barium tetraborate (Pmn21)
functional: DFT-r2SCAN
shear modulus μ: 129 GPa
Young's modulus: 308 GPa

Eu2Ag7Zn2In8 (C2/m)
functional: DFT-r2SCAN
shear modulus μ: 27 GPa
Young's modulus: 72 GPa

K4(O2)Cl2 (I4/mmm)
functional: r2SCAN+rVV10
shear modulus μ: 11 GPa
Young's modulus: 27 GPa

1T-platinum disulfide
functional: r2SCAN+rVV10
shear modulus μ: 35 GPa
Young's modulus: 86 GPa

ScMo2C2H (P-3m1)
functional: DFT-r2SCAN
shear modulus μ: 153 GPa
Young's modulus: 382 GPa

Na4NiRuO6 (C2)
functional: r2SCAN+U
shear modulus μ: 62 GPa
Young's modulus: 153 GPa

Ru3PdIn4 (Im-3m)
functional: r2SCAN+rVV10
shear modulus μ: 78 GPa
Young's modulus: 205 GPa

Ti2GaO (P63/mmc)
functional: DFT-r2SCAN
shear modulus μ: 91 GPa
Young's modulus: 230 GPa